DFT results

With hybrid DFT (HSE06), we obtain for the W(Cu) defect in MgCu2SiS4 in Pmn21 (1 in 8) a substitution energy of 5.21 eV.
With DFT (r2SCAN), we obtain for the Ag(Nb) defect (site 2 of 2) in β-NbPt3 (1 in 8) a substitution energy of 2.90 eV.
With SevenNet-0 (machine-learned potential), we obtain for F substituting for S (site 2 of 3) in Hf3Ta2S3Se7 in P3m1 (1 in 9) (remark: doubtful: it includes the strain energy of another functional's geometry) a substitution energy of -1.95 eV.
Calculations on Cr substituting for Pt in fluorite-type PtAl2 in Fm-3m (1 in 8) with PET-OMat-S (machine-learned potential) yield a substitution energy of 3.91 eV.